DFT (LDA) predicts that InAlPSb (R3m) has a mean atomic volume of 26 Å³ per atom. MACE-MPA-0 (machine-learned potential) gives Ag10Cu2Sn3Sb (Pm) (+1.6% strain applied along the [010] axis) a mean atomic volume of 19 Å³ per atom. DFT-PBEsol gives InGaAl2N4 (P-42m) a mean atomic volume of 12 Å³ per atom. SevenNet-l3i5 (machine-learned potential) gives Mo4Hf4CN7 (Amm2) (P = 5 GPa) a mean atomic volume of 11 Å³ per atom.